Calculated properties

HSE06 gives the (100) surface of BaPdO3 [C2/m] (19.5 Å film) an electron affinity of 1.71 eV.
optPBE-vdW predicts that the (11$\bar{2}$0) surface of FrZnBi [P$\bar{6}$m2] (film thickness 7.0 Å) has an electron affinity of 3.07 eV.
PBEsol predicts that the (11$\bar{2}$0) surface of CsHSe [R3m] (film thickness 14.0 Å) has an electron affinity of 1.81 eV.
HISS+SOC gives a free-standing 2D crystal of Ag$_{2}$TeI$_{6}$ [P$\bar{3}$1m] (4 layers thick) an electron affinity of 4.61 eV.
HISS gives the (100) surface of HgZnTe2 [Pna21] (7.7 Å film) an electron affinity of 3.67 eV.
SCAN+rVV10 predicts that the (11$\bar{2}$0) surface of BeZn$_{2}$Se$_{2}$Te [P3m1] (film thickness 9.9 Å) has an electron affinity of 3.53 eV.
MGGAC gives the (0 1 0) surface of Al$_{2}$Te$_{3}$ [Cc] (film thickness 12.7 Å) an electron affinity of 3.85 eV.
rVV10 predicts that a free-standing 2D crystal of Ca$_{2}$CdI$_{6}$ [P$\bar{3}$1m] (4 layers thick) has an electron affinity of 4.32 eV.
LDA predicts that the (1 0 0) surface of MgGaAs [C2] (film thickness 7.4 Å) has an electron affinity of 4.46 eV.
TASK predicts that a sheet of In2TeS (remark: doubtful) has an electron affinity of 4.06 eV.
r2SCAN gives the (1 0 0) surface of Li$_{2}$RaSnSe$_{4}$ [I$\bar{4}$2m] (film thickness 10.7 Å) an electron affinity of 3.84 eV.
r2SCAN gives the (10$\bar{1}$0) surface of MgAgCl$_{3}$ [P$\bar{3}$1m] (film thickness 5.7 Å) an electron affinity of 3.74 eV.
PBEsol predicts that a (100)-oriented SnAg2BeS4 surface [#82] (11.3-Å-thick slab) has an electron affinity of 4.13 eV.
HSE06 predicts that the (010) surface of HfO2 [C2/m] (11.8 Å film) has an electron affinity of 2.10 eV. Experiment gives HfO2 (phase not stated) an electron affinity of 2.5 eV.
HSE06 predicts that the (010) surface of NaSr3Sb2H [Immm] (12.2 Å film) has an electron affinity of 2.18 eV.
r2SCAN gives the (100) surface of AgHg2AlSe4 [I-42m] (12.0 Å film) an electron affinity of 4.92 eV.
r2SCAN+D3(BJ) gives the (1 0 0) surface of YSc$_{2}$N$_{3}$ [Cmcm] (film thickness 5.7 Å) an electron affinity of 2.05 eV.
r2SCAN predicts that the (11-20) surface of Cs3K2AuAs2 [R-3m] (11.9 Å film) has an electron affinity of 1.53 eV.
r2SCAN predicts that the (1 0 0) surface of InAl$_{4}$As$_{3}$Sb$_{2}$ [C2] (film thickness 4.7 Å) has an electron affinity of 4.75 eV.
r2SCAN+D3(BJ)-ATM predicts that a free-standing 2D crystal of InGeS$_{3}$ [P$\bar{3}$1m] (2 layers thick) has an electron affinity of 4.63 eV.
r2SCAN predicts that a free-standing 2D crystal of ThNI has an electron affinity of 3.05 eV.
r2SCAN gives the (11$\bar{2}$0) surface of Hg$_{2}$Zn$_{3}$Se$_{3}$Te$_{2}$ [R3m] (film thickness 6.3 Å) an electron affinity of 4.00 eV.
PBEsol gives the (0 1 0) surface of Ga$_{3}$NPAs [Imm2] (film thickness 3.7 Å) an electron affinity of 4.21 eV.
PBEsol predicts that the (0 1 0) surface of GeS$_{2}$ [Fdd2] (film thickness 9.4 Å) has an electron affinity of 4.64 eV.